Simulation summary

crystal; system; method; remark; result
In on Sn's site in free-standing monolayer SnS (puckered); -; hybrid DFT (HSE06); "a lower bound, as the guest's own compounds aren't counted; not checked against measurements"; "E_f(q = 0), Sn-rich, μ_In = μ(solid In) 0.46 eV; E_f(q = 0), S-rich, μ_In = μ(solid In) -0.36 eV"
non-crystalline In–Ga–Zn oxide with [In]:[Ga]:[Zn] = 2:1:3; "O atom (bonded to 2 In and 1 Zn; 3.55 Å from the defect) at an O vacancy holding two H (charge 0; as two H on metals; the missing O was bonded to 1 In, 1 Ga and 2 Zn; nearest metals Ga at 1.9 Å, Zn at 2.1 Å, Zn at 2.1 Å, In at 2.4 Å and Zn at 3.3 Å)"; DFT (r2SCAN); "such values missed their lab check; a learned potential made the glass; the sign means little, as η is near 1"; "C_Q(¹⁷O) 3.90 MHz; asymmetry ηQ of the quadrupole coupling tensor 0.94"
reaction Ru(PhEt)(chd)* → Ru(cyclo[C(CH2CH2)CHCHCHCHCH])(chd)* + H* on Ru(10-15); PhEt: ethylbenzene, chd: 1,3-cyclohexadiene; harmonic transition-state theory on r²SCAN+rVV10//rev-vdW-DF2; "the same calculation in rev-vdW-DF2 missed its lab check on barriers; a bond is so stretched that an adsorbate may be little more than its pieces"; "log10 of the forward rate constant in s⁻¹ at 200 °C 8.2; log10 of the forward rate constant in s⁻¹ at 300 °C 8.9; log10 of the forward rate constant in s⁻¹ at 400 °C 9.4; log10(k_rev/s⁻¹) at 300 °C, per site at unit coverages 7.4"
Ba interstitial in carbon-doped oxide (SiCOH) with CH3:Si = 2:3; charge +2, Fermi level at mid-gap, mean over cells' lowest sites; DD-PBE0 on r²SCAN geometries; "not checked against measurements; the glass is a bond-switching model"; solution energy relative to a free barium atom -4.67 eV
m-HfO2(-111)-supported Ir_2 cluster (bare support); lowest form found, unreacted with the surface; rev-vdW-DF2; "the same calculation in r2SCAN+rVV10 missed its lab check; rests on an intact structure that is metastable against reacting with the surface"; "Eb/n relative to isolated adatoms (positive = attractive) 1.29 eV; energy required to detach a single atom from the cluster onto the bare surface as an isolated adatom 2.58 eV; energy per atom relative to the bulk metal 3.35 eV; per-atom atomisation energy of the adsorbed cluster into gas-phase atoms, leaving the clean slab 4.36 eV"
wurtzite-type Al0.67Sc0.33N with yttrium substituted on 2.08% of the cation sites; stress-free, one quasi-random Al31Sc16YN48 cell, uniform polarization reversal through the layered hexagonal structure; r²SCAN+rVV10; -; "Ps = ΔP/2 along the c axis 108.7 μC cm⁻²; mean anion travel with respect to the cation sublattice 1.045 Å; mean effective charge of an anion over its switching displacement -3.02 e"
HfO2 with the monoclinic P21/c structure and 12.5% cationic substitution by Ce; clamped to the polar phase's (111) plane at 0% biaxial strain, in its own lowest orientation, one quasi-random Hf28Ce4O64 cell; HSE06 on r²SCAN+rVV10 geometries; "not checked against measurements; the monoclinic phase is strongly distorted"; calculated band gap (counting any defect levels) 4.0 eV
gas-phase reaction ScCp2Et → ScCp2 + Et; -; ωB97M(2)//PBE0-D3(BJ); not checked against measurements; bond dissociation enthalpy (BDE) at 298 K 258.8 kJ mol⁻¹